Simulation summary

With PET-OMAD-S (machine-learned potential), we obtain for Ca2ZnAsSb (space group Cmc21) an isotropic shear modulus μ (Hill approximation) of 29.73 GPa, a VRH-averaged elastic modulus E of 73.07 GPa, an isotropic Poisson ratio (VRH) of 0.229, a polycrystalline P-wave velocity of 4.291 km s⁻¹, a transverse elastic wave velocity in the polycrystal of 2.545 km s⁻¹ and a Debye temperature ΘD from the average sound velocity of 287.9 K.

With DFT-PBEsol, we obtain for Mo2WPd3AlGe2 (space group Pm) (on the lattice of Mo2WCo3AlGe2) a N(E) within ~0.2 eV of EF of 0.646 states/eV per atom.

With DFT-r2SCAN, we obtain for Sc4O (space group Cmce) a maximum first-shell bond length around scandium of 2.242 Å.

Calculations on BaSrAg2O8 (space group P1) with DFT-HSE06 (remark: doubtful: it includes the strain energy of another functional's geometry) yield a formation energy from the elements of -0.82 eV per atom.

Calculations on LaY2RhPd2Al3 (space group Amm2) (-1.5% uniaxial strain along [001]) with DFT-PBEsol yield an average volume per atom of 19.7 A^3/atom.

Calculations on SbOBr (space group P4/nmm) (+4.5% biaxial strain in the (001) plane) with HSE06+D3 yield a perpendicular strain ε⊥ along the (001) normal of -5.448 %.

Calculations on TiCo3B2 (space group P6/mmm) with DFT-HSE06 (remark: doubtful) yield a formation energy from the elements of -0.26 eV per atom.

Calculations on Co8TiMn3Ga4 (space group Pm-3m) with DFT-PBEsol (remark: without LO-TO splitting) yield a highest phonon wavenumber at q = 0 (without LO–TO splitting) of 309 cm^-1.

With revTPSS, we obtain for Zr2MoGe2 (space group P4/mbm) (remark: doubtful: it includes the strain energy of another functional's geometry) a formation energy from the elements of -0.82 eV per atom.

With SevenNet-0 (machine-learned potential), we obtain for FeAlGe (space group P4/nmm) an average volume per atom of 14.5 A^3/atom.

With DFT-HSE06, we obtain for hcp Ru (space group P63/mmc) (+1.6% biaxial strain in the (0001) plane) a N(E) within ~0.2 eV of EF of 0.587 states/eV per atom, an average band velocity magnitude at EF of 9.017 10⁵ m/s, a strain energy per atom of 14.39 meV/atom and an average in-plane normal stress (+ tensile, − compressive) of 11.25 GPa.

With DFT-PBEsol, we obtain for Fe6CdSi (space group R-3m) (no spin) an average volume per atom of 11.4 A^3/atom.

Calculations on Rb2CaSe2O8 (space group R-3m) with DFT-PBEsol yield a second-order elastic constant C33 of 78.87 GPa, a second-order elastic constant C44 of 19.33 GPa, an isotropic Poisson ratio (VRH) of 0.297, a polycrystalline P-wave velocity of 4.118 km s⁻¹, a transverse elastic wave velocity in the polycrystal of 2.214 km s⁻¹ and a Debye temperature ΘD from the average sound velocity of 295.0 K.

Calculations on CsLaS2 (space group P63/mmc) with MACE-MPA-0 (machine-learned potential) (remark: without LO-TO splitting) yield a highest phonon wavenumber at q = 0 (without LO–TO splitting) of 268 cm^-1.

Calculations on pyrochlore Ca2Ta2O7 (+0.5% uniaxial strain along [110]) with MVS yield a computed band gap of 3.02 eV.

With vdW-DF2, we obtain for Pt2PdFe9 (space group P4/mmm) a N(E) within ~0.4 eV of EF of 1.479 states/eV per atom, a spin polarisation near the Fermi level of -9.17 % and a maximum spin magnetic moment on a single atom of 2.540 Bohr magnetons.